Crystal  Case  Method  Remark  Result
bare m-HfO<sub>2</sub>(-111) surface  N atom (in C6H18HfN3; bonded to 2 C and Hf, and to Hf of the surface; one of 2 alike) of the adsorbed product of the step Hf(NMe2)4 → Hf(NMe2)3* + NMe2*, coverage 0.76 per nm²  r²SCAN on r²SCAN+rVV10 geometries  the product may have lower forms  net Bader charge of the nitrogen atom in the ground state -1.33 e; Bader charge on N in the core-hole state, including the charge of the hole -1.23 e; increase in the adsorbate's Bader electron population with the core hole (an overestimate of the charge transfer) 0.23; range of initial-state N 1s core-level shifts among like atoms (max − min) 0.34 eV
bare W(110)  reaction Hf(NMe2)4 → C8H23HfN4* + H* (by C-H scission; Hf(NMe2)4 = tetrakis(dimethylamido)hafnium) at a full inhibitor layer of butanethiol (bound by BuSH → C4H9* + S* + ½ H2; 2.7 per nm²), 1.48 nm² cell  optB88-vdW//r²SCAN+rVV10  not checked against measurements  ΔE‡ relative to the separated reactants -0.46 eV; activation barrier from the adsorbed state 0.63 eV; transition-state energy difference between the inhibited and uninhibited surfaces (inhibited − uninhibited, each at its best site) 2.46 eV; adsorbed-product state energy with respect to the isolated reactants -0.81 eV
Pca21-phase Hf<sub>0.5</sub>Zr<sub>0.5</sub>O<sub>2</sub> doped with 6.25% Y and 6.25% Gd (cation-site basis) and containing 3.12% compensating O vacancies (O-site basis)  stress-free, one quasi-random Hf14Zr14Y2Gd2O62 cell, uniform polarization reversal with oxygen crossing the cation planes, through Pbcm  r²SCAN+rVV10  this method missed its lab check; real films switch at far lower fields  ideal coercive field from the steepest point of the switching energy profile, forward 21.2 MV/cm; intrinsic coercive field from the maximum slope of the switching path, backward 28.1 MV/cm
a-In–Ga–Zn–O with cation ratio In:Ga:Zn = 3:1:2  Zn atom (bonded to 4 O; 3.98 Å from the defect) at an O vacancy (charge +2; the missing O was bonded to 1 In, 1 Ga and 2 Zn; nearest metals Zn at 2.0 Å, Zn at 2.3 Å, In at 2.6 Å, Ga at 2.6 Å and In at 3.3 Å)  r2SCAN  not checked against measurements; a learned potential made the glass; without the cell's charged background, about 0.2 eV higher per unit of positive charge; with the core hole its sign may differ  initial-state Zn 1s core-level binding energy shift relative to the Zn average in the defect-free film -0.20 eV; ΔE<sub>B</sub>(Zn 1s, initial state) with respect to the same site in the defect-free cell -0.03 eV